First-principles data

When the gas-phase dissociative electron attachment e⁻ + Hf(NEtMe) → Hf + NEtMe⁻ is calculated with B2GP-PLYP-D3(BJ)//ωB97X-D3(BJ) (remark: not checked against measurements; an atom's spin-orbit lowering may be too small), the thermodynamic threshold energy at 0 K is 3.43 eV.

We ran transition-state theory on r2SCAN+rVV10 on (1,3-cyclohexadiene)(p-cymene)ruthenium adsorbed on a full inhibitor layer of bis(dimethylamino)dimethylsilane (bound by SiMe2(NMe2)2 → SiC6H17N2* + ½ H2; 1.9 per nm²), less one molecule per cell, on bare Ru(0001) (1.57 nm² cell) (remark: not checked against measurements; it binds more strongly between the inhibitors; rates may be too high at low temperature; with estimated vibrations) and found that its activation energy for molecular desorption from the Arrhenius equation at 250 °C is 1.32 eV, its base-10 logarithm of the Arrhenius A factor for non-dissociative desorption in s⁻¹ at 250 °C is 18.9, its 150 °C rate constant for desorption as the intact molecule, as log10(k/s⁻¹) is 3.1, its 250 °C rate constant for desorption as the intact molecule, as log10(k/s⁻¹) is 6.2 and its 350 °C rate constant for desorption as the intact molecule, as log10(k/s⁻¹) is 8.2.

When the (211) Al3V surface (I4/mmm) (outer planes as cut: Al/Al/Al/V at depths of 0.0/0.4/0.8/1.2 Å, axes: 3.8 × 3.8 × 8.3 Å) is calculated with optB88-vdW//rev-vdW-DF2 (remark: not checked against measurements), the surface energy (at mid-range chemical potentials) is 1.67 J/m^2.

When the ZnO (0001) facet (wurtzite, fluorinated, bridging F density 5.6 nm⁻²) after an areal HF uptake of 7.4 nm⁻² (in-plane supercell area: 1.08 nm2) is calculated with HSE06//r2SCAN+rVV10 (remark: a rebuilt layer, which a real surface needn't reach; the polar slab has an unscreened field), the shift of the vacuum level from the unmodified surface, relative to the potential deep in the slab is -0.14 eV.

We ran r2SCAN-D4//PBE0-D3(BJ) on the gas-phase reaction GeH3(NHMe) → GeH4 + HN=CH2 (remark: not checked against measurements) and found that its ΔH‡_298K for a single step is 326.0 kJ mol⁻¹.

When a Si atom (in C2H8NSi; bonded to 2 H and N, and to O of the surface) of the adsorbed product of the step O-SiH(NMe2)2* → O-SiH2(NMe2)* + MeN=CH2 (earlier: SiH(NMe2)3 binds at O-H and loses NMe2 as HNMe2) on α-cristobalite SiO2(101) with 4.9 single silanols per nm² (coverage 0.61 per nm²) is calculated with r2SCAN ΔSCF on r2SCAN+rVV10 geometries (remark: not checked against measurements; the product may have lower forms), the core-level Si 2p3/2 binding-energy shift (relative to Si bonded to H and 3 N in gaseous SiH(NMe2)3) is 1.39 eV, the initial-state part of the Si 2p3/2 shift (relative to Si bonded to H and 3 N in gaseous SiH(NMe2)3) is 1.66 eV and the final-state (screening) part of the Si 2p3/2 shift (relative to Si bonded to H and 3 N in gaseous SiH(NMe2)3) is -0.27 eV.

We ran r2SCAN-D4//rev-vdW-DF2 on the sublimation 1/2 Ta2Cl10(s) → TaCl5(g) (molecular crystal, space group C2/m, 3 formula units per primitive cell) (remark: the same calculation in rev-vdW-DF2 missed its lab check on differences between like compounds) and found that its ΔE_sub (static, no vibrations) is 72.1 kJ mol⁻¹ and its subl. enthalpy (298 K) is 67.2 kJ mol⁻¹.

When the Pd atom adsorbed on the mixed Pd–Si termination of Fe2P-type Pd2Si(0001) (most stable bulk-truncated termination) is calculated with RPBE (remark: not checked against measurements; the crystal distorts easily, so it may depend on the cell), the E_f,eff (300 °C, stoichiometric bulk reference) is 0.51 eV.

When a Cl atom (bonded to Ti of the surface; one of 2 alike) of the adsorbed product of the step HfCl3* → HfCl2* + Cl* (earlier: HfCl4 dissociates at its bond to Cl) on clean anatase TiO2(101) (at a coverage of 0.86/nm²) is calculated with r2SCAN on r2SCAN+rVV10 geometries (remark: the product may have lower forms), the Cl Bader charge (ground state) is -0.51 e, the final-state Bader charge of Cl, including the core-hole charge is 0.10 e and the gain in QTAIM electron population of the adsorbate due to the core hole (exaggerates the charge transfer) is 0.34.

When interstitial Co (Co_{i}) in zinc-blende GeSi (ordered-alloy cell, N↑ − N↓ equivalent to 2 μB with defect charge +1 and 3 μB with defect charge 0) is calculated with DD-r2SCAN (remark: such values missed their lab check), the Eem for electron capture at q = +1 (vertical, if radiative) is 0.16 eV, the vertical optical transition energy for electron ionization at q = 0 is 0.19 eV, the vertical photoluminescence energy for hole capture at charge 0 is 0.91 eV and the vertical excitation energy from the VBM to the defect level, initial charge state +1 is 0.94 eV.

We ran PBEsol ΔSCF on r2SCAN+rVV10 geometries on an O atom (bonded to C and Si, and to Cu of the surface) of intact adsorbed SiMe3(OMe) on bare Cu(111) (coverage 1.14 per nm²) (remark: its lab check passed, but had no case like this) and found that its BE(O 1s) relative to the Fermi edge with single-line experimental calibration is 532.23 eV.

When Cu self-diffusion along the coincidence interface of Cu(111) with C-terminated 3C-SiC(-1-1-1) (matched at 13:9 surface cells, rotated by 13.9°, SiC strained by -1.4% and -1.4%) is calculated with DFT (PBEsol) (remark: the same calculation in r2SCAN missed its lab check; an idealized interface), the [-101] diffusion activation energy, migration plus any defect formation is 1.29 eV and the [1-21] diffusion activation energy, migration plus any defect formation is 1.29 eV.

When the reaction O-H* + MoO2Br2 → O-MoOBr2(OH)* on TiN(111) with θ(O) = 1 at the next N sites and θ(H) = 1/3 on top of the O (supercell area 0.93 nm², p_gas = 10 Pa) is calculated with transition-state theory on rev-vdW-DF2//r2SCAN+rVV10 (remark: this method missed its lab check on sticking probabilities; crowded by its periodic images; the adsorbed molecule is an ion; the product can fall back, so it assumes a further step that takes 1 s), the common logarithm of the net per-site reaction rate in s⁻¹ at 150 °C, competition from other reactions ignored is -1.8, the common logarithm of the net per-site reaction rate in s⁻¹ at 250 °C, competition from other reactions ignored is -4.1, the common logarithm of the net per-site reaction rate in s⁻¹ at 350 °C, competition from other reactions ignored is -5.6 and the common logarithm of the net per-site reaction rate in s⁻¹ at 450 °C, competition from other reactions ignored is -6.7.

When gaseous BF2I (name: difluoroiodoborane) is calculated with PBE0-D3(BJ)//ωB97X-D3(BJ), the VIE is 10.39 eV and the adiabatic ionization potential is 10.15 eV.

When tetrakis(dimethylamido)hafnium adsorbed on a full inhibitor layer of acetylacetone (enol) (bound by Hacac + OH* → C5H7O2* + H2O; 3.0 per nm²) on hydroxylated monoclinic ZrO2(-111), with 4.5 bridging OH per nm² (1.33 nm² cell) is calculated with r2SCAN+rVV10 (remark: not checked against measurements), the non-dissociative adsorption energy (negative if bound) is -0.61 eV.

When the gas-phase dissociative ionization e⁻ + LaCl2(SMe) → LaCl(SMe)⁺ + Cl + 2 e⁻ is calculated with r2SCAN-D4//ωB97X-D3(BJ) (remark: not checked against measurements), the thermodynamic threshold energy at 0 K is 10.82 eV.

When the reaction MoCl5 → MoCl4* + Cl* at a full inhibitor layer of bis(dimethylamino)dimethylsilane (bound by SiMe2(NMe2)2 + 2 H* → SiC4H13N* + C2H7N; 2.0 per nm²), less one molecule per cell, on amorphous WO3 with 4.1 × 10¹⁴ OH/cm² (model of W native oxide) (supercell area 1.46 nm², p_gas = 10 Pa) is calculated with transition-state theory on r2SCAN+rVV10 (remark: not checked against measurements; an unconfirmed saddle; one patch of a glass that a learned potential made; the product can fall back, so it assumes a further step that takes 1 s; with estimated vibrations), the common logarithm of the net per-site reaction rate in s⁻¹ at 250 °C, competition from other reactions ignored is -5.0, the common logarithm of the net per-site reaction rate in s⁻¹ at 400 °C, competition from other reactions ignored is -4.1 and the common logarithm of the net per-site reaction rate in s⁻¹ at 550 °C, competition from other reactions ignored is -5.6.

When an O atom (bonded to 1 In and 3 Zn at 1.87 to 2.24 Å) in InGaZnO4 (amorphous, low density, 4.75 g/cm³) (melt-quench model no. 3, without defects) is calculated with r2SCAN with semicore states (remark: such values missed their lab check; a learned potential made the glass), the ¹⁷O quadrupolar coupling constant C_Q is 3.95 MHz.

We ran DFT (PBEsol) on a lone Mn ad-atom on W(110) (remark: the same calculation in r2SCAN+rVV10 missed its lab check on barriers) and found that its Ed (hopping, easiest direction) is 0.417 eV.

We ran r2SCAN+rVV10 on polar orthorhombic (Pca21) ZrO2 with S on 3.12% of the anion sites (stress-free, Zr32O62S2 cell) (remark: not checked against measurements) and found that its a-axis length is 5.302 Å, its b-axis lattice constant is 5.096 Å and its cell parameter c is 5.096 Å.

When the aqueous cleavage of the B-O bond of B(OH)2-OSi(OH)3 (a cluster model of borosilicate glass) by NH2O⁻ (3 further explicit waters, etchant at 1 mol/L, associative path) is calculated with B3LYP-D4/C-PCM (remark: this method missed its lab check), the Gibbs free energy increase at 25 °C between the two points that define the ωB97M-V barrier is 43.1 kJ mol⁻¹.

We ran optB88-vdW//rev-vdW-DF2 on HfI4 (C2/c) (remark: not checked against measurements; has imaginary modes) and found that its ΔHf(298 K) from Hf(s) and I2(g, 1 bar), harmonic approximation is -1.276 eV atom⁻¹.

We ran B3LYP-D4/C-PCM on the first transition state in the aqueous cleavage of the Si-H bond of Si-H at a corner of a ten-atom cage cut from silicon and capped with H, as on a (111) face (a cluster model of silicon) by OH⁻ (3 further explicit waters, etchant at 1 mol/L, associative path; at this point: Si-O forms) and found that its Si-H bond distance (bond to the leaving group) is 1.486 Å, its magnitude of the imaginary frequency ν‡ is 109 cm-1, its incipient Si–O bond length is 2.526 Å and its angle of the bond being formed to the leaving-group bond is 77 deg.

When a 5-atom W cluster on bare Si(100), with buckled dimers (p(2×2)) (lowest flat-lying form) is calculated with r2SCAN+rVV10 (remark: an atom lies within the surface; the flat form isn't level), the minimum W–W distance within the cluster is 2.49 Å, the shortest bond length to surface Si is 2.49 Å, the net atomic charge summed over the cluster, Bader method is 1.14 e, the sum of the Hirshfeld spin moments of the cluster atoms is 0.0 μ_B and the E_adh, frozen free-cluster reference (positive = bound) is 15.27 eV.

When the reaction TiBr4* → TiBr3* + Br* on Si-terminated C54-TiSi2(111) precovered with 8.8 Br per nm² (periodic surface cell of 1.36 square nanometres) is calculated with rev-vdW-DF2 (remark: this method missed its lab check on clean surfaces' barriers; the layer has a lower arrangement that the search missed; the barrier may be too high, as the path starts above the reactants' lowest state; the surface itself rearranges; the layer rearranges into a higher form than its reference, and a lower one may exist; the search may have missed a lower arrangement of the layer; may include a further rebuilding of the surface; the layer is metastable; DFT didn't follow the whole path), the transition-state energy referenced to the vapour-phase reactant is 2.22 eV.

When a 180° domain wall on the (010) plane of Pca2_1 Hf0.5Zr0.5O2 (with the tetragonal pattern kept and the polar layers in register, cations ordered in planes that alternate along c) is calculated with r2SCAN meta-GGA (remark: not checked against measurements), the domain wall energy is 337.5 mJ/m², the rigid-wall hopping barrier for one step, O staying in its cation tetrahedron is 47.7 mJ/m² and the polarisation change across the wall, with oxygen remaining in its cation tetrahedron is 103.7 μC/cm².

We ran RPBE//rev-vdW-DF2 on the reaction Ta(CH3O)2(NH)* + H* → Ta(CH3O)(NH)* + CH3OH* on N-terminated ε-TaN(10-11) (remark: the saddle is only one stage's, and another may be higher; DFT didn't follow the whole path) and found that its energy barrier measured from the isolated adsorbed reactants is 2.77 eV.

We ran r2SCAN+rVV10 on HF-adsorbed β-Ga2O3(010) (rearranged, initially clean, 7.3 molecules/nm²) (in-plane supercell area: 1.37 nm2) (remark: a rebuilt layer, which a real surface needn't reach) and found that its Bader charge state (average net charge) of newly added H attached to 1 O is 0.66 e and its mean H-O bond length for added H bonded to 1 O is 0.982 Å.

We ran RPBE//rev-vdW-DF2 on *AlH(CH3)I → *AlHI + *CH3 on the Al-terminated (110) facet of Al3Ti (remark: this method puts whole depositions too far uphill) and found that its energy change of the surface reaction, each species adsorbed on its own is 0.34 eV.

When the bcc Mo(110) / Al2Mo-terminated R-3c Al5Mo(0001) junction (bottom-up layer order, 15:5 surface-cell ratio, up to 2.7% applied strain, close-packed rows parallel) is calculated with LAK + Landauer transport (remark: the same calculation in r2SCAN missed its lab check on sharp joins of pure metals; an idealized interface), the Sharvin-corrected specific resistance is 3.12 fΩ m², the mean reflection coefficient for electrons arriving from the bottom Mo layer is 81.4 %, the ⟨R⟩ from the top Al5Mo side is 47.3 % and the areal Landauer conductance is 0.2060 ×10¹⁵ S/m².

When the gas-phase reaction Hf(CH3)2Cp2 + SiH(OSiH3)3 → Hf(Si(OSiH3)3)(CH3)Cp2 + CH4 (second reactant: a molecular model of a hydride; surface modeled: silica) is calculated with transition-state theory with Eckart tunneling on ωB97M-V//ωB97X-D3(BJ) (remark: not checked against measurements), the log10 of the high-pressure-limit rate constant (cm³ molecule⁻¹ s⁻¹) at 100 °C is -33.7, the log10 of the high-pressure-limit rate constant (cm³ molecule⁻¹ s⁻¹) at 200 °C is -30.3, the log10 of the high-pressure-limit rate constant (cm³ molecule⁻¹ s⁻¹) at 300 °C is -28.0 and the log10 of the high-pressure-limit rate constant (cm³ molecule⁻¹ s⁻¹) at 400 °C is -26.4.

We ran r2SCAN+rVV10 with PBEsol's Born charges and ε∞ on rutile-type TiO2 with 1 substitutional Al on the Ti sublattice and 1 interstitial H per 16-formula-unit cell (stress-free P1 phase, most stable arrangement tested, ideal rutile frame with a ≤ b, single-domain state at fixed strain and 0 K) (remark: this method missed its lab check; the rutile cell can't hold a distortion that may lower it; functionals disagree over twofold along one direction; the cell is polar, so this may be a frozen ferroelectric's response; undoped rutile TiO2 comes out much too soft) and found that its lowest principal static dielectric constant is 112, its second-largest principal static dielectric constant is 145 and its largest principal static dielectric constant is 237.